First-principles data

| compound | system | theory | force pulling the H back (at 2.14 fs) [eV/Å] | force pulling the H back (at 4.95 fs) [eV/Å] | force pulling the H back (at 9.16 fs) [eV/Å] | force pulling the H back (at 15.16 fs) [eV/Å] |
|---|---|---|---|---|---|---|
| hydrogen-modified silicon (100) (starting surface: clean, p(2×2) asymmetric dimers, amount added: 1.7 atoms/nm²) | recoil ejection of H from the surface, kick along the outward normal to the H atom, which has 1 H-Si bond to the surface and is outermost, 1.18 nm² cell at 0 K, one trajectory after a recoil of 3.689 eV | r2SCAN molecular dynamics | 2.90 | 2.35 | 0.80 | 0.33 |